Crystal  Space group  System  Theory  Density of states within about 0.4 eV of the Fermi level [states/eV per atom]
Mo5Ag2  I4/mmm  neutral Mo-on-Ag antisite, 35-atom cell  AM05  0.762